First-principles data

* triclinic Cd2Hg3S5TeZn [P1]: DFT-LDA (remark: doubtful: it includes the strain energy of another functional's geometry) enthalpy of mixing ΔH_mix from the P3 end members Cd2Zn4S5Te and Cd2Hg4S5Te -0.574 meV atom⁻¹